With r²SCAN, we obtain for MoPt2 (Immm) (-1.5% uniaxial strain along [100]) a longest distance from Mo to its first shell of neighbours of 2.797 Å and a mean transverse strain of 0.411 %.
With r²SCAN+rVV10, we obtain for Ti3Si (Pm-3n) a volume of 15.4 Å³ per atom.
With DD-PBE0, we obtain for Al2PAs (P3m1) (under 0.5 GPa pressure) a theoretical smallest direct gap of 2.623 eV.
Calculations on KLaHf2O6 (P4/mmm) with GGA-PBEsol yield a shear modulus (Hill average) of 95.78 GPa, a Young's modulus (Hill average) of 243.2 GPa, an elastic constant C11 of 339.6 GPa, an elastic constant C12 of 69.94 GPa and an elastic constant C13 of 99.50 GPa.
With GGA-PBEsol, we obtain for CePdP (P63/mmc) (remark: without LO-TO splitting) a highest zone-center phonon frequency of 319 cm⁻¹.
Calculations on rock-salt ScSe (Fm-3m) (biaxially strained by +1.5% in the (110) plane, cell otherwise fixed) with GGA-PBEsol yield a lowest optical phonon at the zone centre (negative if imaginary) of 222.9 cm⁻¹.
Calculations on MgYCuZn (F-43m) with HSE yield a theoretical band gap of 0.00 eV.
With GGA-PBEsol, we obtain for ScIrCoIn (I-4m2) a density of states within about 0.4 eV of the Fermi level of 0.453 states/eV per atom and a highest zone-centre vibration of the computed cell of 269.8 cm⁻¹.